First-principles data

compound & space group & system & theory & remark & result \\
\hline
a-SiO$_{2}$ surface at a coverage of 4.1 OH/nm² & - & band of the rock of CH2 bonded to C and Si (mixed with the rock of CH3 bonded to C; one mode per cell) at the reacting site after the step O-H* + Si(nPr)Cl3 → O-Si(nPr)Cl2* + HCl, 1.5 nm² supercell & DFT (PBEsol) & such values missed their lab check in r2SCAN+rVV10; one small patch, and a learned potential made the glass; the product may have lower forms & harmonic wavenumber 784 cm-1 \\
bare Ru(0001) surface & - & band of the scissor of CH2 bonded to C and S (one mode per cell) at the reacting site after the step EtSH → SEt* + H* (EtSH dissociates at a bond to H), 1.0 nm² supercell & rev-vdW-DF2 & such values missed their lab check in r2SCAN+rVV10; the product may have lower forms & harmonic wavenumber 1398 cm-1 \\
(0001) surface of β-Si$_{3}$N$_{4}$ bearing 6.0 NH$_{2}$ and 6.0 NH per square nanometer & - & band of the bend of CH bonded to two C and Hf (mixed with the C-C stretch of CH bonded to two C and Hf; the highest in wavenumber of 5 such; one mode per cell) at the reacting site after the step N-H* + Hf(MeCp)2Me(OMe) → N-Hf(MeCp)2(OMe)* + CH4, 1.5 nm² supercell & r2SCAN+rVV10 & such values missed their lab check in r2SCAN+rVV10; the product may have lower forms & harmonic wavenumber 1534 cm-1; harmonic wavenumber with D in place of H 1490 cm-1 \\
gaseous Re(O)H⁺ & - & doublet, cation of: hydridooxorhenium & ωB97X-D3(BJ) & a ground state's spin is unsure & harmonic wavenumber (mode 1 of 3 in ascending order) 699 cm-1; harmonic wavenumber (mode 2 of 3 in ascending order) 1223 cm-1; harmonic wavenumber (mode 3 of 3 in ascending order) 2224 cm-1 \\
clean Si(001)-2×1 & - & band of the Ge-Si stretch of SiH bonded to two Cl and Ge (mixed with the skeletal bend at SiH bonded to two Cl and Ge; one mode per cell) at the reacting site after the step SiH2Cl2(g) → SiHCl2* + H* (at the two atoms of one dimer (bare Ge and bare Ge)), 2.4 nm² cell & DFT (PBEsol) & the product may have lower forms & harmonic wavenumber 340 cm-1 \\
4H-SiC & - & chlorine substitutional on carbon paired with a carbon-on-silicon antisite defect, 4H polytype, charge +3, Cs symmetry, local vibrational mode: the 3rd highest of 4, mostly of atoms other than the defect's C, in a phonon gap & RPBE at r2SCAN's lattice & its lab check passed, but had no case like this & harmonic wavenumber 647 cm-1 \\
gaseous CoO2⁺ & - & triplet, rearranged, cation of: cobalt dioxide & ωB97X-D3(BJ) & lacks the spin-orbit correction & harmonic wavenumber (mode 1 of 3 in ascending order) 368 cm-1; harmonic wavenumber (mode 2 of 3 in ascending order) 428 cm-1; harmonic wavenumber (mode 3 of 3 in ascending order) 1322 cm-1 \\
gaseous TaFCl & - & name: chlorofluorotantalum & ωB97X-D3(BJ) & a ground state's spin is unsure & harmonic wavenumber (mode 1 of 3 in ascending order) 28 cm-1; harmonic wavenumber (mode 2 of 3 in ascending order) 388 cm-1; harmonic wavenumber (mode 3 of 3 in ascending order) 655 cm-1 \\
m-HfO$_{2}$ & - & nitrogen substitutional on oxygen paired with an indium substitutional on hafnium, charge +4, at a 3-fold site of O, C1 symmetry, local vibrational mode: the highest of 3, mainly a stretch of O-N & PBEsol at r2SCAN's lattice & its lab check passed, but had no case like this; the structure may be metastable in r2SCAN & harmonic wavenumber 1316 cm-1 \\
a-Al$_{2}$O$_{3}$ surface at a coverage of 7.2 OH/nm² & - & band of the O-H stretch of OH bonded to Al (one mode per cell) at the reacting site before the step O-H* + SiMe3(NMe2) → O-SiMe3* + HNMe2, 1.1 nm² supercell & rev-vdW-DF2 & such values missed their lab check in r2SCAN+rVV10; one small patch, and a learned potential made the glass & harmonic wavenumber 3761 cm-1 \\
gaseous AuCl3 & - & name: gold trichloride & ωB97X-D3(BJ) & - & harmonic wavenumber (mode 1 of 6 in ascending order) 80 cm-1; harmonic wavenumber (mode 2 of 6 in ascending order) 121 cm-1; harmonic wavenumber (mode 3 of 6 in ascending order) 126 cm-1; harmonic wavenumber (mode 4 of 6 in ascending order) 386 cm-1; harmonic wavenumber (mode 5 of 6 in ascending order) 412 cm-1; harmonic wavenumber (mode 6 of 6 in ascending order) 412 cm-1 \\
α-GaN & - & hydrogen interstitial paired with a manganese substitutional on gallium, charge +1, Cs symmetry, local vibrational mode: the 2nd highest of 4, a bend or wag of H across its bond to N & PBEsol at r2SCAN's lattice & may lie within the host's longitudinal optical band & harmonic wavenumber 769 cm-1 \\
hydroxylated wurtzite ZnO(0001) slab carrying 5.6 bridging OH groups per square nanometer & - & loss peak (mostly the O-H stretch of OH bonded to three Zn) in the infrared difference spectrum (after less before, reacting groups only, field normal to the surface, 20 cm-1 line width) of the step O-H* + MoO2Cl2 → O-MoO2Cl* + HCl, 1.1 nm² supercell & r2SCAN+rVV10 & such values missed their lab check in r2SCAN+rVV10; the slab has an unscreened polarization field; the product may have lower forms & harmonic wavenumber 3804 cm-1 \\
germanium (100)-(2×1) surface with one OH group and one hydrogen atom per dimer and the groups lined up on one side of the row & - & gain peak (mostly the O-H stretch of weakly hydrogen-bonded OH bonded to Ge; the higher in wavenumber of 2 such) in the infrared difference spectrum (after less before, reacting groups only, field normal to the surface, 20 cm-1 line width) of the step O-H* + SiMe3(NMe2) → O-SiMe3* + HNMe2, 1.3 nm² supercell & r2SCAN+rVV10 & the product may have lower forms & harmonic wavenumber 3683 cm-1 \\
2H-WS$_{2}$ & - & hydrogen interstitial, 2H polytype, at the measured lattice, charge +1, D3h symmetry, local vibrational mode: the 2nd highest of 3 & DFT (PBEsol) & - & harmonic wavenumber 626 cm-1 \\
gaseous WOI2 & - & name: diiodooxotungsten & ωB97X-D3(BJ) & - & harmonic wavenumber (mode 1 of 6 in ascending order) 53 cm-1; harmonic wavenumber (mode 2 of 6 in ascending order) 83 cm-1; harmonic wavenumber (mode 3 of 6 in ascending order) 167 cm-1; harmonic wavenumber (mode 4 of 6 in ascending order) 206 cm-1; harmonic wavenumber (mode 5 of 6 in ascending order) 269 cm-1; harmonic wavenumber (mode 6 of 6 in ascending order) 1085 cm-1 \\
gaseous GeHCl2 & - & name: dichlorogermyl radical & ωB97X-D3(BJ) & - & harmonic wavenumber (mode 1 of 6 in ascending order) 144 cm-1; harmonic wavenumber (mode 2 of 6 in ascending order) 426 cm-1; harmonic wavenumber (mode 3 of 6 in ascending order) 441 cm-1; harmonic wavenumber (mode 4 of 6 in ascending order) 600 cm-1; harmonic wavenumber (mode 5 of 6 in ascending order) 664 cm-1; harmonic wavenumber (mode 6 of 6 in ascending order) 2077 cm-1 \\
C & Fd-3m, cubic & hydrogen interstitial paired with substitutional beryllium, charge -1, Cs symmetry, local vibrational mode: the 2nd highest of 3 & DFT (r2SCAN) & - & harmonic wavenumber 2085 cm-1; harmonic wavenumber (D in place of the defect's H) 1628 cm-1; harmonic wavenumber (¹³C in place of ¹²C at a C 1.12 Å from the defect's H) 2075 cm-1 \\
gaseous HN3⁻ & - & doublet, anion of: hydrazoic acid & ωB97X-D3(BJ) & the ion is at best metastable & harmonic wavenumber (mode 1 of 6 in ascending order) 577 cm-1; harmonic wavenumber (mode 2 of 6 in ascending order) 675 cm-1; harmonic wavenumber (mode 3 of 6 in ascending order) 1039 cm-1; harmonic wavenumber (mode 4 of 6 in ascending order) 1398 cm-1; harmonic wavenumber (mode 5 of 6 in ascending order) 1704 cm-1; harmonic wavenumber (mode 6 of 6 in ascending order) 3422 cm-1 \\
rock-salt MgO & - & titanium substitutional on magnesium paired with a boron substitutional on magnesium, charge +2, C1 but nearly Cs symmetry, local vibrational mode: the highest of 4 & HSE06 at r2SCAN's lattice & its lab check passed, but had no case like this & harmonic wavenumber 1187 cm-1 \\
gaseous AlBr2⁻ & - & singlet, anion of: aluminium dibromide & ωB97X-D3(BJ) & - & harmonic wavenumber (mode 1 of 3 in ascending order) 90 cm-1; harmonic wavenumber (mode 2 of 3 in ascending order) 278 cm-1; harmonic wavenumber (mode 3 of 3 in ascending order) 299 cm-1 \\
gaseous NiBr2⁺ & - & doublet, rearranged, cation of: nickel dibromide & ωB97X-D3(BJ) & a ground state's spin is unsure & harmonic wavenumber (mode 1 of 3 in ascending order) 111 cm-1; harmonic wavenumber (mode 2 of 3 in ascending order) 258 cm-1; harmonic wavenumber (mode 3 of 3 in ascending order) 319 cm-1 \\